Calculated properties

- gaseous ClCN, name: cyanogen chloride: G0W0@ωB97X-D3(BJ)//ωB97X-D3(BJ) binding energy of occupied level 1 (counted from the highest, with levels of like energy grouped) 12.5 eV, binding energy of occupied level 2 (counted from the highest, with levels of like energy grouped) 14.1 eV, binding energy of occupied level 3 (counted from the highest, with levels of like energy grouped) 15.5 eV, binding energy of occupied level 4 (counted from the highest, with levels of like energy grouped) 19.3 eV
- V2N in P-31m, Rh migration by the vacancy mechanism, on V's site, paired with a vacancy of V: RPBE on r²SCAN geometries (remark: not checked against measurements) solute-vacancy binding energy (positive if they attract) 0.43 eV
- (001) face of monoclinic HfO2, reconstructed while bare and then modified by replacing O with 2 Cl at 2.8 per nm², recoil ejection of Hf from the surface, kick along the outward normal to the Hf atom, which has 4 Hf-O and 2 Hf-Cl bonds to the surface and lies 3.39 Å below the highest atom, 1.06 nm² cell at 0 K, one trajectory after a recoil of 15.22 eV, the departing fragment being the kicked atoms with any ligands that hung on them, less any that have broken away: r²SCAN molecular dynamics (remark: may be off, as the trajectory didn't conserve energy well) magnetic moment within the departing fragment's atomic spheres (at 192.31 fs) 0.00 μB, magnetic moment within the departing fragment's atomic spheres (at 291.3 fs) 0.00 μB, magnetic moment within the departing fragment's atomic spheres (at 354.3 fs) 0.00 μB, magnetic moment within the departing fragment's atomic spheres (at 405.3 fs) 0.00 μB, magnetic moment within the departing fragment's atomic spheres (at 483.82 fs) 0.00 μB, magnetic moment within the departing fragment's atomic spheres (at 549.82 fs) 0.00 μB
- sapphire (Al2O3), Ge–Zr defect pair (Ge_Al–Zr_Al), charge -1, spin 1/2, about C3 symmetry, nucleus: Al with 6 O at 1.79 to 1.99 Å, 2.99 Å from the atom with the most spin, mean of 3 alike: HSE06 (remark: the isotropic part lacks core polarization) isotropic ²⁷Al hyperfine coupling a 4.10 MHz, axial ²⁷Al hyperfine coupling b (A∥ = a + 2b) 0.41 MHz
- amorphous In-Ga-Zn-O (In:Ga:Zn = 2:1:3), O atom (bonded to 2 In and 2 Zn at 1.92 to 2.28 Å), quenched, defect-free, sample ID 5: HSE06 on r²SCAN geometries (remark: such values missed their lab check; a learned potential made the glass) quadrupole coupling C_Q of ¹⁷O 2.31 MHz
- the reaction Si3H8* → SiH3SiHSiH3* + H* on Co/Si-terminated CoSi(100) precovered with 1.9 (Cp) per nm², 1.56 nm² cell: RPBE//rev-vdW-DF2 reverse activation barrier from the separately adsorbed products 0.75 eV, energy of the transition state relative to the gas-phase reactant -1.12 eV
- Be_i in amorphous Ta4N, relaxed from the largest voids, site-averaged: RPBE on r²SCAN geometries (remark: the same calculation in r2SCAN missed its lab check; a learned potential made the glass; single hops understate the barrier to diffusion) barrier of the easiest single hop 1.80 eV, solution energy at the easiest hop's saddle (against bulk Be) 1.12 eV
- defect-free single crystal of face-centered cubic Cu, pure uniaxial strain normal to (-1-15) at 0 K, in the smallest cell, which cannot slip: PBEsol (remark: not checked against measurements) ideal tensile strength (the highest normal stress) 25.6 GPa
- cleavage by aqueous H3PO4 of the Si–N bond of SiF2-NH in cyclic SiF2NH(SiH2NH), a cluster model for silicon nitride, with 3 extra explicit water molecules and 1 M etchant, via an associative route: LC-ωPBE-D3(BJ)/SMD//B3LYP-D4 (remark: this method missed its lab check) Gibbs energy of the reactant complex relative to the separated reactants (25 °C) 30.7 kJ/mol, Gibbs energy of the first intermediate relative to the separated reactants (adduct, 25 °C) 22.7 kJ/mol, Gibbs energy of the second transition state relative to the separated reactants (2 H transfers, 25 °C) 26.5 kJ/mol, Gibbs energy of the second intermediate relative to the separated reactants (adduct, 25 °C) -60.6 kJ/mol, Gibbs energy of the third transition state relative to the separated reactants (H transfer, 25 °C) -42.0 kJ/mol, Gibbs energy of the third intermediate relative to the separated reactants (adduct, 25 °C) -40.1 kJ/mol
- α-quartz SiO2 in P3_221, missing Si atom, μ_tot(q = 0) = 0 μB, μ_tot(q = -1) = 1 μB, q = 0 in a metastable atomic configuration: r2SCAN (remark: may be a broken-symmetry spin state; one charge is never the lowest (negative U); the carrier changes its orbital on the way; such barriers missed their lab check, and real ones can be far lower) Marcus capture barrier (hole capture at charge -1) 0.19 eV
- Si2CN4 in Aea2, Au on Si's site: DD-RSH-CAM zero phonon line (electron capture at charge -1) 4.08 eV, relaxation energy (electron capture at charge -1) 0.78 eV, mean phonon energy (electron capture at charge -1) 104 meV, classical barrier to nonradiative capture (electron capture at charge -1) 3.46 eV, emission peak if radiative (electron capture at charge -1) 3.29 eV, emission width at 300 K (electron capture at charge -1) 0.68 eV
- amorphous Ga2O3 (a-Ga2O3), O atom (bonded to 3 Ga; 3.08 Å from the defect) (the higher in shift of 2 such) at an O vacancy holding one H (charge +1; as H on metal; the missing O was bonded to 3 Ga; nearest metals Ga at 1.6 Å, Ga at 2.8 Å, Ga at 3.0 Å, Ga at 3.1 Å and Ga at 3.3 Å): r2SCAN (remark: not checked against measurements; a learned potential made the glass; without the cell's charged background, about 0.2 eV higher per unit of positive charge; with the core hole its sign may differ) initial-state O 1s binding-energy shift (relative to its element's mean in the defect-free film) 0.36 eV, initial-state O 1s binding-energy shift (relative to the same atom without the defect) 0.18 eV
- β-Si3N4 in P6_3/m, C–Ti defect pair (C_Si–Ti_Si), ground-state configuration in each charge state: r2SCAN (remark: not checked against measurements) lowest principal value of the elastic dipole (positive if it expands the crystal) (charge 0) -13.2 eV, middle principal value of the elastic dipole (positive if it expands the crystal) (charge 0) -4.5 eV, highest principal value of the elastic dipole (positive if it expands the crystal) (charge 0) -1.9 eV
- a-In-Zn-O (cation ratio In:Zn = 1:1), In atom (bonded to 5 O; 2.46 Å from the defect) at an O vacancy with one H 4.6 Å away (charge -1; as H on metal; the missing O was bonded to 3 In and 1 Zn; the metals nearest to the vacant site are In at 1.7 Å, In at 2.3 Å, In at 2.5 Å, In at 2.5 Å and Zn at 3.5 Å): HSE06 on r²SCAN geometries (remark: such values missed their lab check, which had only other elements; a learned potential made the glass; it may ionize in a larger cell; metals trap two of the electrons, and in HSE06 such forms are almost never as stable as charge +1; the sign means little, as η is near 1) quadrupole coupling C_Q of ¹¹⁵In 164 MHz
- SiH2Cl2 + CH3C(O)OH → SiHCl2OC(CH3)(O) + H2 (gas-phase protonolysis): transition-state theory with Eckart tunneling on ωB97M-V//ωB97X-D3(BJ) (remark: this method missed its lab check on rates) log10 of the reaction probability per collision (100 °C, high-pressure limit) -16.3, log10 of the reaction probability per collision (200 °C, high-pressure limit) -14.2, log10 of the reaction probability per collision (300 °C, high-pressure limit) -12.7, log10 of the reaction probability per collision (400 °C, high-pressure limit) -11.7
- fivefold-coordinated site on the α-AlF3 (01-12) surface, reaction Al(CF3COO)2* + F* + CF3COOH(g) → Al(CF3COO)3* + HF(g) at a top Al atom (originally bonded to 5 F), 1.92 nm² supercell: RPBE//r²SCAN+rVV10 (remark: not checked against measurements; a state may be metastable) reaction energy of the ligand's uptake 1.23 eV
- otherwise hydrogen-saturated 2×1 silicon (001) surface, band of the rock of CH3 bonded to Si (2 modes per cell) at the reacting site after the step SiH3CH3(g) → SiH3* + CH3* (at the two atoms of one dimer (bare Si and bare Si)), 2.4 nm² surface cell: r²SCAN+rVV10 (remark: the product may have lower forms) harmonic wavenumber of the band's lowest mode 780 cm-1, harmonic wavenumber of the band's highest mode 784 cm-1
- cluster of 4 Ti atoms on a WS2 monolayer, lowest-energy structure found, unreacted with the surface: r²SCAN+rVV10 (remark: this method missed its lab check; the intact adatom is only metastable) binding energy per atom against isolated adatoms (positive if bound) 1.24 eV
- Si dangling bond with three N back-bonds plus an added Cl atom near the interface between Si3N4 and the polar faces of Al0.25Ga0.75N, 1.0 Å inside the a-Si3N4 layer, measured from interface 2 with the N-face (000-1) of Al0.25Ga0.75N: HSE06 (remark: one site in one model; shallow levels aren't counted; a lower structure may be missing) stable charge across the gap of Al0.25Ga0.75N 0.00 e
- a-Ga-Zn-O (cation ratio Ga:Zn = 2:1), O atom (bonded to 2 Ga and 1 Zn; 1.66 Å from the defect) at an O vacancy with two H 3.4 and 5.8 Å away (charge +2; as one H on metal and a hydroxyl; the missing O was bonded to 2 Ga and 1 Zn; the metals nearest to the vacant site are Ga at 1.7 Å, Ga at 2.0 Å, Zn at 2.2 Å, Ga at 3.3 Å and Zn at 3.4 Å): LAK on r²SCAN geometries (remark: such values missed their lab check; a learned potential made the glass; includes a lasting rearrangement of the glass) quadrupole coupling C_Q of ¹⁷O 5.48 MHz
- Ge in Fd-3m, ordered alloy with O substituting for 1 of 16 Ge atoms, uncharged Imm2 Ge15O, stretched in the [111] direction, transverse and shear stresses relaxed: r2SCAN (remark: the cell distorts with no load, and only one orientation of that was followed) volume change (at 15% tensile strain) 11.7 %, volume change (at 17.5% tensile strain) 13.8 %, volume change (at 20% tensile strain) 15.8 %, volume change (at 22.5% tensile strain) 18.3 %
- cluster of 4 Sb atoms on a MoSe2 monolayer, unreacted with the surface: r²SCAN+rVV10 (remark: this method missed its lab check) energy of the heaped or upright form less the flat-lying form -1.62 eV
- inward diffusion of H at the C49-TiSi2(021) surface terminated by Si, axes a < c < b, the most weakly bound atom of an adsorbed layer of 9.8 H atoms/nm² (8 per cell), with the others left on the surface, from its most stable site on the surface to that up to 2.37 Å deep, no tunneling: rev-vdW-DF2 + harmonic transition-state theory (remark: not checked against measurements; the real surface would probably be partly covered by its own adatoms) log10 of the rate constant in s⁻¹ (200 °C) 1.6, log10 of the rate constant in s⁻¹ (300 °C) 3.6, log10 of the rate constant in s⁻¹ (400 °C) 5.0
- SiH(CH3)3* → Si(CH3)3* + H* on Mo(110) already carrying 10.7 × 10¹⁴ F adatoms/cm², supercell area of 1.12 nm²: RPBE//rev-vdW-DF2 (remark: the layer has a lower arrangement that the search missed; the layer rearranges into a higher form than its reference, and a lower one may exist; the clean surface's value is doubtful; it binds differently on the clean surface) energy of the transition state less that on the clean surface, both relative to the gas -0.63 eV
- interstitial O defect in the near-interface region of an amorphous HfO2/monolayer WSe2 stack, 0.1 Å into the monolayer WSe2 from interface 1, bonded to 1 Hf + 1 Se at charge 0, bonded to 3 Hf at charge -2: TASK (remark: one site in one model; a metastable level in HSE06; includes a wider rearrangement of the stack; not converged with the cell's size; the same calculation in HSE06 missed its lab check) transition level above valence band of monolayer WSe2 (0/-1) 0.78 eV
- the third transition state in the aqueous cleavage of the Si-Si bond of SiF3-Si(SiH3)2GeH3 (a cluster model of SiGe) by F⁻, 3 further explicit waters, etchant at 1 mol/L, associative path; at this point: Si-Si breaks: ωB97M-V/SMD//B3LYP-D4 (remark: the vibrations don't confirm a saddle) Si-Si Wiberg bond order (bond to the leaving group) 0.06, intrinsic atomic orbital charge on the central Si 2.05 e, intrinsic atomic orbital charge on the leaving Si -0.48 e
- Au at an Ta site in a-Ir45Ta55, arithmetic mean over sites: RPBE on r²SCAN geometries (remark: not checked against measurements; a learned potential made the glass; only 2 sites gave a value) substitution energy (against bulk Au and bulk Ta) 0.92 eV
- initially bare α-MoO3(010), after replacing 1.5 O per nm² by S, 1.29 nm² supercell: r²SCAN+rVV10 (remark: the slab may be too thin) mean Bader charge (added S bonded to 1 Mo) -0.37 e, mean S-Mo bond length (added S bonded to 1 Mo) 2.104 Å
- reaction Ru(acac)2(CO)2* + O* → Ru(acac)2(CO)* + CO2* on Ru(10-15) precovered with 5.9 O per nm², 1.69 nm² cell, acac: acetylacetonate: rev-vdW-DF2 (remark: this method missed its lab check on clean surfaces' barriers; the layer rearranges into a higher form than its reference, and a lower one may exist; the search may have missed a lower arrangement of the layer; the barrier may be too low, as DFT didn't follow the whole path; DFT didn't follow the whole path) activation barrier from the separately adsorbed reactants 1.86 eV
- H interstitial defect in amorphous InGaZnO4, cooling rate = 270 K/ps, sample-averaged: HSE06 + transition-state theory with r²SCAN prefactors (remark: a learned potential made the glass; the activation energy is too high, to judge by measurements) log10 of the defect's diffusivity in cm²/s (charge +1, at 100 °C) -18.7
- anatase-type TiO2 with 4 substitutional Sb and 1 vacancy, all on the Ti sublattice, per 12-formula-unit cell, space group P1, fully optimized lattice, most stable atomic arrangement found, axes referred to ideal anatase with a ≤ b: r²SCAN+rVV10 (remark: this method missed its lab check) soft-mode frequency along a 276 cm-1, soft-mode frequency along b 293 cm-1, soft-mode frequency along c 443 cm-1, soft-mode share of the ionic permittivity along a 0.18, soft-mode share of the ionic permittivity along b 0.21, soft-mode share of the ionic permittivity along c 0.17
- Si0.5Ge0.5(100) with OH on each dimer's Si and H on its Ge, on alternate sides of the row, with adsorbed Cl2, undissociated, 0.82 molecules/nm²: r²SCAN+rVV10 (remark: one random arrangement of the alloy; at best metastable, as a reacted form is lower in r2SCAN+rVV10) deformation energy of the surface 0.04 eV, deformation energy of the adsorbate 0.02 eV, interaction energy of the deformed adsorbate and surface -0.47 eV, nonlocal dispersion term of the adsorption energy -0.14 eV, zero-point energy change on adsorption 0.02 eV, highest harmonic wavenumber of the adsorbate 460 cm-1